DFT results

## o-P2O5, (110) surface plane
r²SCAN results
surface energy: 0.9 J/m2